DFT results

* rutile GeO2, neutral germanium vacancy defect (Vac_Ge), cell size N_atoms = 48: PW91 (remark: doubtful: the moment doesn't fit the electron count, so bands are partly filled on this k-mesh) total spin moment per cell 3.719 Bohr magnetons, maximum local spin moment 0.403 Bohr magnetons
* monoclinic CoC2N2S2 (#12), neutral cobalt vacancy defect (Vac_Co), cell size N_atoms = 28: r²SCAN+rVV10 total spin moment per cell 1 Bohr magnetons, maximum local spin moment 0.565 Bohr magnetons
* monoclinic Ge3SiO8 (#10), nitrogen replacing oxygen (N_O) (site 3 of 4), 3.12% N doping: GGA-PBE total spin moment per cell 1 Bohr magnetons
* rhombohedral CdCs4AsP (#160), bismuth replacing cadmium (Bi_Cd), substitution level 1/4: r²SCAN total spin moment per cell 1 Bohr magnetons, maximum local spin moment 0.239 Bohr magnetons
* ZrCl4 (P-1), Se substituting for Cl (1-fold site), 1 in 24: rev-vdW-DF2 (remark: doubtful: it relaxed to a cell whose proportions differ from the given one's by over 8%) total spin moment per cell 1.001 Bohr magnetons, maximum local spin moment 0.496 Bohr magnetons
* rhombohedral manganese selenide MnSe (#166), aluminum replacing manganese (Al_Mn), substitution level 1/14: PBE+U (remark: doubtful: the moment doesn't fit the electron count, so bands are partly filled on this k-mesh) total spin moment per cell 4.446 Bohr magnetons, maximum local spin moment 4.540 Bohr magnetons
* Ga3Al2P2As3 (Imm2), Fe substituting for Ga (site 2 of 2), 16.7% Fe: GGA-PBE (remark: doubtful: the moment doesn't fit the electron count, so bands are partly filled on this k-mesh) total spin moment per cell 3.962 Bohr magnetons, maximum local spin moment 3.026 Bohr magnetons
* γ-BeLi2SiO4, fluorine replacing oxygen (F_O) (site 1 of 2), 12.5% F doping: GGA-PBEsol total spin moment per cell 1 Bohr magnetons, maximum local spin moment 0.096 Bohr magnetons
* orthorhombic lanthanum yttrium aluminum oxide LaYAl2O6 (#44), cadmium replacing aluminum (Cd_Al), substitution level 1/8: DFT-LDA total spin moment per cell 1 Bohr magnetons, maximum local spin moment 0.124 Bohr magnetons
* zincblende GaP (#216), neutral phosphorus vacancy defect (Vac_P), cell size N_atoms = 32: GGA-PBE (remark: doubtful) total spin moment per cell 0.322 Bohr magnetons, maximum local spin moment 0.053 Bohr magnetons
* triclinic CsSb2S4 (#2), neutral cesium vacancy defect (Vac_Cs), cell size N_atoms = 28: vdW-DF-cx total spin moment per cell 1 Bohr magnetons, maximum local spin moment 0.448 Bohr magnetons
* trigonal AlGa5P3Sb3 (#156), germanium replacing gallium (Ge_Ga) (site 3 of 5), 5% Ge doping: GGA-PBE (remark: doubtful: the moment doesn't fit the electron count, so bands are partly filled on this k-mesh) total spin moment per cell 0.553 Bohr magnetons, maximum local spin moment 0.061 Bohr magnetons